According to r2SCAN+rVV10, the reaction aniline → NHPh* + H* (dissociative adsorption) on pristine Cu(111) surface (surface supercell of 0.88 nm²) has a Bader atomic charge Q(Cu) of the reacting atom in the transition-state structure of 0.12 e, a Bader atomic charge Q(N) of the reacting atom in the transition-state structure of -1.12 e and a Bader atomic charge Q(H) of the reacting atom in the transition-state structure of -0.03 e.